Calculated properties

(benzene)(1,3-cyclohexadiene)ruthenium adsorbed on a full inhibitor layer of bis(dimethylamino)dimethylsilane (bound by SiMe2(NMe2)2 + H* → SiC4H12N* + C2H7N; 2.1 per nm²) on amorphous SiO2 with 4.1 OH per nm² (1.45 nm² cell, gas at 10 Pa) was studied in transition-state theory on ωB97M-V//r2SCAN+rVV10 (remark: not checked against measurements; one patch of a glass that a learned potential made; the slab has a lower form; with estimated vibrations), where its lg θeq for molecular adsorption at 250 °C, with no reactions considered equals -5.8.